{"compound": "NbZnGa", "space_group": "Amm2", "method": "r²SCAN", "smallest zinc–zinc separation d_min [angstrom]": 2.39, "nearest-neighbour bond length d(Zn–Ga) [angstrom]": 2.43, "nearest-neighbour bond length d(Nb–Ga) [angstrom]": 2.89}
{"compound": "intermetallic CuGa₆", "space_group": "Cmcm", "method": "r²SCAN", "nearest-neighbour bond length d(Cu–Ga) [angstrom]": 2.53}
{"compound": "Ba₂Cu(PO₄)₂", "space_group": "C2/m", "method": "r2SCAN+U", "nearest-neighbour bond length d(P–O) [angstrom]": 1.52, "nearest-neighbour bond length d(Cu–O) [angstrom]": 1.95, "nearest-neighbour bond length d(Ba–O) [angstrom]": 2.63}
{"compound": "intermetallic V₆W₅Ru", "space_group": "Immm", "method": "r²SCAN", "nearest-neighbour bond length d(V–Ru) [angstrom]": 2.63, "nearest-neighbour bond length d(V–W) [angstrom]": 2.64}
{"compound": "intermetallic NiRh₂Pd₂", "space_group": "P-3m1", "method": "r²SCAN", "nearest-neighbour bond length d(Ni–Pd) [angstrom]": 2.60, "smallest rhodium–rhodium separation d_min [angstrom]": 2.66}
{"compound": "MgTiCu4Al2", "space_group": "P4/mmm", "method": "r²SCAN", "nearest-neighbour bond length d(Cu–Al) [angstrom]": 2.57, "nearest-neighbour bond length d(Ti–Cu) [angstrom]": 2.57, "nearest-neighbour bond length d(Mg–Cu) [angstrom]": 2.64}
{"compound": "ThMoTe₂O₉", "space_group": "C2/c", "method": "r²SCAN", "nearest-neighbour bond length d(Mo–O) [angstrom]": 1.75, "nearest-neighbour bond length d(Te–O) [angstrom]": 1.85, "nearest-neighbour bond length d(Th–O) [angstrom]": 2.28}
{"compound": "MnAl₂I₂Br₆", "space_group": "C2/m", "method": "r2SCAN+U+rVV10", "nearest-neighbour bond length d(Al–Br) [angstrom]": 2.33, "nearest-neighbour bond length d(Al–I) [angstrom]": 2.48, "nearest-neighbour bond length d(Mn–Br) [angstrom]": 2.69}
{"compound": "silver oxide Ag₄O₃", "space_group": "C2/c", "method": "r²SCAN", "nearest-neighbour bond length d(Ag–O) [angstrom]": 2.07}
{"compound": "Co3OF5", "space_group": "P-1", "method": "r2SCAN+U", "nearest-neighbour bond length d(Co–O) [angstrom]": 1.74, "nearest-neighbour bond length d(Co–F) [angstrom]": 1.97}
{"compound": "intermetallic CaCu₂Al₅", "space_group": "Immm", "method": "r²SCAN", "nearest-neighbour bond length d(Cu–Al) [angstrom]": 2.38, "nearest-neighbour bond length d(Ca–Cu) [angstrom]": 3.12}
{"compound": "intermetallic MgPt₄CuAl₂", "space_group": "R-3m", "method": "r²SCAN", "nearest-neighbour bond length d(Pt–Al) [angstrom]": 2.60, "nearest-neighbour bond length d(Pt–Cu) [angstrom]": 2.62, "nearest-neighbour bond length d(Mg–Pt) [angstrom]": 2.65}